When cubic Laves phase NdPt<sub>2</sub>(111) on X<sub>1</sub>-La<sub>2</sub>SiO<sub>5</sub>(010) is calculated with r²SCAN+rVV10 (remark: this method failed a lab check: work of separation), the work of interfacial separation is 1.68 J m⁻².
When cubic MgAu(100) on monoclinic MgMoO<sub>4</sub>(110) is calculated with r²SCAN+rVV10, the closest atomic contact across the interface is 1.98 Å and the dipole potential step across the interface is 0.10 eV.
We ran r²SCAN+rVV10 with HSE06 band edges on the CaO(110) (rock salt structure)–Sc(0001) interface and found that its Schottky barrier Φ<sub>n</sub> is 1.08 eV.
When the AlN(11−20) (wurtzite structure)–Pt(001) interface is calculated with r²SCAN+rVV10, the interfacial distance is 2.05 Å.